Task: estimate the LDA result for Sn8AuNi in #21.
Answer: distance from Ni to its farthest first-shell neighbor 2.675 Å

Q: What does GGA-PBEsol give for Ni3PdGe4 in #6 (at a pressure of 15 GPa)?
A: The distance from Ni to its farthest first-shell neighbor is 2.789 Å and the volume change is -7.712 %.

Q: What does GGA-PBEsol give for CoNi4Si10 in C2/m (-0.5% biaxial strain in the (001) plane)?
A: The distance from Ni to its farthest first-shell neighbor is 2.351 Å and the lattice strain perpendicular to the (001) planes is 0.568 %.

Task: estimate the GGA-PBEsol result for ordered NiGe0.5Si0.5 in #31 (biaxially strained by -1% in the (010) plane).
Answer: distance from Ni to its farthest first-shell neighbor 2.878 Å and lattice strain perpendicular to the (010) planes 1.030 %

Q: What does LDA give for NiPtCoCu in #47?
A: The distance from Ni to its farthest first-shell neighbor is 2.548 Å.

Task: estimate the GGA-PBEsol result for NiCoFe2 in #10 (-2% [010] uniaxial strain).
Answer: distance from Ni to its farthest first-shell neighbor 2.439 Å and avg. transverse strain εT 1.065 %

Task: estimate the GGA-PBEsol result for PtNi2 in P2/m (+0.5% biaxial strain in the (001) plane).
Answer: distance from Ni to its farthest first-shell neighbor 2.754 Å and lattice strain perpendicular to the (001) planes -0.353 %

Task: estimate the GGA-PBE result for Ti2Ni2GeSi3 in Pm (-1% uniaxial strain along [100]).
Answer: distance from Ni to its farthest first-shell neighbor 2.485 Å and avg. transverse strain εT 0.411 %

Q: What does GGA-PBE give for NiPdPt2Co2 in #12 (at a pressure of 6 GPa)?
A: The distance from Ni to its farthest first-shell neighbor is 2.690 Å and the volume change is -2.702 %.

Task: estimate the GGA-PBEsol result for Ni5Pt4Fe2Mn in #25 (-1.5% [100] uniaxial strain).
Answer: distance from Ni to its farthest first-shell neighbor 2.721 Å and avg. transverse strain εT 0.572 %

Q: What does LDA give for ZrTiNi2Si4 in Pm (+4.5% biaxial strain in the (010) plane)?
A: The distance from Ni to its farthest first-shell neighbor is 2.678 Å and the lattice strain perpendicular to the (010) planes is -3.506 %.

Q: What does GGA-PBEsol give for NiPtGeSi in #31 (biaxially strained by +1.2% in the (001) plane)?
A: The distance from Ni to its farthest first-shell neighbor is 3.057 Å and the lattice strain perpendicular to the (001) planes is -1.244 %.

Task: estimate the GGA-PBEsol result for RuNiGe2 in P21/m (-2.4% biaxial strain in the (001) plane).
Answer: distance from Ni to its farthest first-shell neighbor 2.572 Å and lattice strain perpendicular to the (001) planes 2.729 %

Q: What does GGA-PBEsol give for Ni4La3Si4 in #71 (biaxially strained by -0.5% in the (001) plane)?
A: The distance from Ni to its farthest first-shell neighbor is 2.370 Å and the lattice strain perpendicular to the (001) planes is 0.505 %.

Q: What does GGA-PBEsol give for NiFeP2Br2 in #6 (at a pressure of 9 GPa)?
A: The distance from Ni to its farthest first-shell neighbor is 2.412 Å and the volume change is -8.590 %.

Q: What does GGA-PBEsol give for NiPdSi2 in #26 (biaxially strained by +3% in the (100) plane)?
A: The distance from Ni to its farthest first-shell neighbor is 2.421 Å and the lattice strain perpendicular to the (100) planes is -5.142 %.